Simulation summary

an O vacancy near the interface of SiO₂ on the (0001) and (000-1) faces of 4H-SiC (in a-SiO₂ 3.1 Å from interface 1, the Si-face 4H-SiC(0001)/a-SiO₂ interface, site bound to 2 Si) was studied in TASK (remark: one site in one model; shallow levels aren't counted), where its stable charge with the Fermi level at the VBM of 4H-SiC equals 2 e and its stable charge with the Fermi level at the CBM of 4H-SiC equals 0.00 e.